With r²SCAN+rVV10 with independent particles and HSE06's gap, at long wavelengths, we obtain for CuNaS (space group Cmcm) a zero-frequency birefringence at the independent-particle level of 0.285 and a long-wavelength refractive index (IPA) of 2.24.
With r²SCAN+rVV10 with independent particles and HSE06's gap, at long wavelengths, we obtain for InSn8 (space group Imma) a zero-frequency birefringence at the independent-particle level of 0.137 and a long-wavelength refractive index (IPA) of 4.22.